DFT results

Lu2Hf4C3N3 (P2/m) was studied in DFT-r2SCAN, where its average nearest-neighbor distance around Lu (CN = 6) equals 2.394 Å.
Within DFT-HSE06, Ge_Si (9-fold site) in MgRh6Si4 (P-6m2) (1 out of 12) is found to have an average DOS within approximately ±0.4 eV of the Fermi level of 0.268 states/eV per atom.
Within r²SCAN+rVV10, the (101) surface of TiZn (P4/mmm) (4.5 Å thick film) is found to have a work function Φ of 4.37 eV.
Within DFT-r2SCAN, neutral Co_B (site 2 of 2) in MgScCo4B4 (P4/mmm) (calculated in a cell of 40 atoms) is found to have a mean radial shift ⟨Δr⟩ of the defect's first neighbours (negative if inward) of 0.079 Å and a largest displacement of a host atom of 0.179 Å.
Within EAM (force field), the (110) surface of Cu5Al4 (I4/mmm) (16.7 Å thick film) is found to have an E_surf of 1.24 J/m².
A (0001) film of Mg3Bi2 (thickness t ≈ 14 Å) was studied in DFT-HSE06, where its calculated Eg equals 0.73 eV.
Cu3Ga3S2O4 (P-1) was studied in DFT-r2SCAN, where its me* equals 0.34 m₀.
The (100) surface of CsRbTlSb (Imm2) (4.6 Å thick film) was studied in MS-B86bl, where its VBM depth below vacuum equals 1.78 eV.
wolframite-type ScTaO4 was studied in MACE-MPA-0+D3(BJ) (machine-learned potential), where its E_f equals -3.41 eV per atom.
The (010) surface of MgCN2 (Pnma) (6.5 Å thick film) was studied in DFT-r2SCAN, where its VBM depth below vacuum equals 5.97 eV.
The (10-11) surface of Li2SrAg2P2 (R-3m) (11.0 Å thick film) was studied in MS-B86bl, where its CBM depth below vacuum equals 2.86 eV.
ZrTi2Co2Si3 (Cmcm) was studied in AM05 (remark: doubtful: it includes the strain energy of another functional's geometry), where its alloy formation enthalpy from the Cmcm parent compounds Zr3Co2Si3 and Ti3Co2Si3 equals 8.080 meV per atom.